Calculated properties

SCAN gives K [Fm-3m, no. 225] (remark: doubtful: it includes the strain energy of another functional's geometry) an energy relative to the body-centred cubic (bcc) structure of -2.58 meV/atom.
DFT-PBEsol gives face-centered cubic Nb (remark: doubtful: it includes the strain energy of another functional's geometry) an energy relative to the body-centred cubic (bcc) structure of 344.2 meV/atom.
AM05 gives fcc Ta (remark: doubtful: it includes the strain energy of another functional's geometry) an energy relative to the body-centred cubic (bcc) structure of 268.7 meV/atom.